GGA-PBEsol run on HfSn2Te6, sheet (remark: doubtful) finished: electronic density of states near the Fermi level (within about 0.2 eV) = 0.316 states/eV per atom